- an O vacancy near the interface of GeO2 on Ge(001), 4.9 Å into the amorphous GeO2 from interface 2, at a site bonded to 2 Ge: HISS (remark: one site in one model; shallow levels aren't counted) thermodynamically stable charge state with the Fermi level at the Ge valence band maximum 1 e, stable charge state at the Ge CBM -2 e